Calculated properties

Formula & Case & Functional & Remark & Result \\
\hline
the reaction Al(Me-amd)(C2H5)2* → Al(C2H5)2* + Me-amd* on Al/Ni-terminated NiAl(110) & Me-amd: N,N'-dimethylacetamidinate & RPBE//rev-vdW-DF2 & - & apparent activation energy relative to the gas-phase reactant 0.82 eV \\
gas-phase silylation reaction MoF$_{5}$ + SiH$_{4}$ → Mo(SiH$_{3}$)F$_{4}$ + HF & - & ωB97X-D3(BJ) & - & Mo-Si bond length in the first product (bond formed by the reaction) 2.51 Å; MBO(Mo–Si) for the new bond in the first product 1.00; first product's Hirshfeld charge on molybdenum 0.84 e; newly formed H–F bond distance in product 2 0.93 Å; BO_Mayer(H–F) of the new bond in product 2 0.97 \\
α-cristobalite SiO$_{2}$(101) surface with a single-silanol density of 4.9 nm⁻² & reaction O-HfCl3* + N2H4 → O-HfCl2(NHNH2)* + HCl (co-reactant's ligand exchange; following O-H* + HfCl4 → O-HfCl3* + HCl; the grafted Hf is bonded to one O and one OH of the surface), lateral cell area of 1.63 nm² & r2SCAN+rVV10 & the saddle may be that of another motion & q$_{B}$(reacting O, TS) -1.47 e; q$_{B}$(reacting Hf, TS) 2.50 e; q$_{B}$(reacting Cl, TS) -0.47 e; q$_{B}$(reacting N, TS) -0.93 e \\
amorphous In-Zn oxide (In:Zn = 1:1) & O atom (bonded to 2 In and 2 Zn at 1.95 to 2.17 Å), defect-free, quenched sample 2 & r2SCAN with semicore states & such values missed their lab check; a learned potential made the glass & oxygen-17 quadrupolar coupling C_Q 1.77 MHz \\
non-crystalline In–Ga–Zn oxide with [In]:[Ga]:[Zn] = 3:1:2 & 12 Ga atoms, pristine structure from quench run 6 & r²SCAN & such values missed their lab check; a learned potential made the glass & mean abs(C_Q) of Ga-71 over all sites 14.0 MHz; average absolute ⁷¹Ga NQCC (C_Q) across the 8 sites bonded to 4 O atoms 17.0 MHz; average absolute ⁷¹Ga NQCC (C_Q) across the 4 sites bonded to 5 O atoms 7.90 MHz \\
model native oxide of Cu: Cu$_{2}$O(100), bridging OH coverage 5.6 per nm² & 3-hexyne adsorbed, in-plane cell area 1.43 nm², pressure of the gas 10 Pa & transition-state theory on rev-vdW-DF2//r2SCAN+rVV10 & not checked against measurements & log10(equilibrium coverage) of the molecularly adsorbed species at 250 °C, as a fraction of sites and with reactions neglected -7.2 \\
CH3CO adsorbed on Co(0001) & - & RPBE//rev-vdW-DF2 & the same calculation in rev-vdW-DF2 missed its lab check & formation energy referenced to gas-phase CH$_{4}$, H$_{2}$O and H$_{2}$ 2.83 eV \\
bare Cu(111) & Cl atom (bonded to 3 Cu of the surface; one of 3 alike) of reacted SnCl4 (split into Cl2Sn (on Cu) and 2 × Cl (on Cu)), coverage 1.14 per nm² & RPBE ΔSCF on r2SCAN+rVV10 geometries & its lab check passed, but had no case like this; other products may be lower & Cl 2p3/2 core-level binding energy relative to E$_{F}$ (calibrated against one experimental peak) 198.36 eV \\